DFT results

1. LaRu2Zn2 (P4/nmm): r²SCAN net spin moment 0.00 μB per atom
2. YNa3Cl6 (Fm-3m): r²SCAN+rVV10 net spin moment 0.00 μB per atom